First-principles data

According to r2SCAN with HSE06's shift, Ge50S50 glass (remark: a learned potential made the glass) has a refractive index at a wavelength of 1550 nm of 3.261.
According to r2SCAN, N(i) in O60Sr20Ti20 glass (mean over sites) (remark: the same calculation in HSE06 failed its lab check; a learned potential made the glass) has a charge-state transition level (+1/0) referenced to the VBM of 1.61 eV, an acceptor ionization energy (0/-1) of 1.98 eV, a charge-state transition level (-1/-2) referenced to the VBM of 2.81 eV, a charge-state transition level (-2/-3) referenced to the VBM of 2.17 eV, a charge-state transition level (+1/-1) referenced to the VBM of 1.79 eV and a charge-state transition level (-1/-3) referenced to the VBM of 2.49 eV.